Calculated properties

(100)-oriented tetragonal CsO$_2$ surface, d$_{slab}$ = 6.7 Å by PBE+D3 -> density of states within about 0.2 eV of the Fermi level 2.365 states/eV per atom
(010)-oriented Ta$_2$NbCN$_2$ surface (Amm2, #38), d$_{slab}$ = 4.6 Å by PET-MAD-S 1.6 (machine-learned potential) -> surface energy 3.21 J/m2